Sr2AuP (R-3m) was studied in r²SCAN+rVV10, where its in-plane (ab) electron effective mass equals 0.31 mₑ and its electron effective mass me* along the c direction equals 0.24 mₑ.
Within r²SCAN+rVV10, I2O18S5 (C2/c) is found to have an in-plane electron effective mass of 1.7 mₑ, a m*_DOS (electrons) of 2.5 mₑ, a Nc at 300 K of 9.8e+19 per cm³, a CB1–CB2 separation of 0.10 eV, a hole effective mass mp* of 12 mₑ and a hole effective mass parallel to the layers of 10 mₑ.
GeNi6Zn5 (Cmmm) was studied in r2SCAN meta-GGA, where its minimum nickel–germanium bond distance d_min equals 2.42 Å and its minimum nickel–zinc bond distance d_min equals 2.43 Å.
Tl2ScSbTe4 (P2/m) was studied in r²SCAN+rVV10, where its modulus of rigidity equals 22.1 GPa, its Young's modulus E equals 55.5 GPa, its Poisson ratio (ν) equals 0.26, its density equals 6.96 g/cm³, its B equals 37.9 GPa and its A^U equals 1.9.
Cu2GePdS4 (I-42m) was studied in r2SCAN meta-GGA, where its Ge 4p orbital occupancy per atom equals 2.2, its S 3p orbital occupancy per atom equals 4.7 and its S 3p-band center vs. EF (occupied states) equals -4.26 eV.
Ho3K3PaS8 (R-3m) was studied in r²SCAN+rVV10, where its V/N equals 27.1 Å³ per atom.
S6UY3 (P21/m) was studied in HSE06 hybrid DFT, where its calculated energy band gap equals 0.25 eV.
Al2Pd5Y2Zr (P4/mbm) was studied in r2SCAN meta-GGA, where its reflectance (λ = 450 nm) equals 35 %, its reflectance (λ = 550 nm) equals 46 %, its reflectance (λ = 633 nm) equals 56 % and its reflectance (λ = 650 nm) equals 56 %.